DFT results

Compound, Symmetry, Case, Functional, Remark, ¹⁷⁷Hf Fermi contact hyperfine interaction [MHz], ¹⁷⁷Hf anisotropic hyperfine parameter b (A∥ = a + 2b) [MHz]
HfZrO4 (HZO), Pc, "nearest-neighbor N_O–N_O pair, polar orthorhombic phase, Hf and Zr in alternate (001) planes, charge +3, spin 1/2, on the O site with 2 Hf and 1 Zr at a mean 2.11 Å and the O site with 2 Hf and 2 Zr at a mean 2.19 Å, about C1 symmetry, nucleus: Hf with 6 O at 1.96 to 2.35 Å and 2 N at 2.21 to 2.70 Å, 2.7 Å from the atom with the most spin", HSE06, the isotropic part lacks core polarization, 67.3, 6.69
HfO2, Pca21, "La on Hf's site next to a vacancy of O, charge 0, spin 1/2, on the O site with 3 Hf at a mean 2.10 Å, about C1 symmetry, nucleus: Hf with 7 O at 2.02 to 2.26 Å, 3.5 Å from the atom with the most spin", HSE06, "hardly checked against measurements for such a metal; the electron may be partly the host's own; the orbital term is left out, and may be large; the isotropic part lacks core polarization", 22.0, 0.74